{"formula": "Li6CuB4O10", "sg": "P1", "case": "neutral Li vacancy (site 2 of 6), 42-atom cell", "xc": "r2SCAN0", "remark": "doubtful", "theoretical maximum gap around the Fermi energy [eV]": 2.888}
{"formula": "YCd2BiO6", "sg": "R3", "xc": "MS1", "theoretical highest occupied to lowest unoccupied eigenvalue gap [eV]": 1.456}
{"formula": "Zr6C3N2", "sg": "C2/m", "case": "(110) surface, 4.7 Å film", "xc": "SevenNet-l3i5 (machine-learned potential)", "surface energy σ [J/m²]": 1.93}
{"formula": "Cd2Al8As7PS2", "sg": "Pm", "xc": "MS0", "theoretical band gap [eV]": 2.09}